Computed values

When orthorhombic Si2S (Cmcm, #63) is calculated with HSE06 with spin-orbit coupling, the inversion energy by HSE06 (negative if inverted) is 1.61 eV, the band gap by HSE06 with spin-orbit coupling is 0.69 eV and the topological band gap by HSE06 is 0.00 eV.
When monoclinic AgS (C2/m, #12) is calculated with HSE06 with spin-orbit coupling, the inversion energy by HSE06 (negative if inverted) is 0.19 eV, the band gap by HSE06 with spin-orbit coupling is 0.00 eV and the topological band gap by HSE06 is 0.00 eV.
We ran HSE06 with spin-orbit coupling on tetragonal SrSbSe2F (P4/nmm, #129) and found that its inversion energy by HSE06 (negative if inverted) is 4.14 eV, its band gap by HSE06 with spin-orbit coupling is 0.07 eV and its topological band gap by HSE06 is 0.00 eV.
When Bi2GeTe4 (R-3m) is calculated with HSE06 with spin-orbit coupling, the inversion energy by HSE06 (negative if inverted) is -0.30 eV.
We ran HSE06 with spin-orbit coupling on monoclinic Ba4GaI3 (P2/c, #13) and found that its inversion energy by HSE06 (negative if inverted) is -0.27 eV, its band gap by HSE06 with spin-orbit coupling is 0.00 eV and its topological band gap by HSE06 is 0.00 eV.
We ran HSE06 with spin-orbit coupling on rhombohedral Pb3Bi2Se6 (R-3m, #166) and found that its inversion energy by HSE06 (negative if inverted) is 0.10 eV and its band gap by HSE06 with spin-orbit coupling is 0.10 eV.
When orthorhombic SrBiO2Br (Cmcm, #63) is calculated with HSE06 with spin-orbit coupling, the inversion energy by HSE06 (negative if inverted) is 4.61 eV, the band gap by HSE06 with spin-orbit coupling is 4.03 eV and the topological band gap by HSE06 is 0.00 eV.
When orthorhombic TlSrI3 (Cmcm, #63) is calculated with HSE06 with spin-orbit coupling, the inversion energy by HSE06 (negative if inverted) is 3.84 eV, the band gap by HSE06 with spin-orbit coupling is 3.70 eV and the topological band gap by HSE06 is 0.00 eV.
We ran HSE06 with spin-orbit coupling on Pd2Se3 (Pmmn) and found that its inversion energy by HSE06 (negative if inverted) is 2.16 eV, its band gap by HSE06 with spin-orbit coupling is 0.81 eV and its topological band gap by HSE06 is 0.00 eV.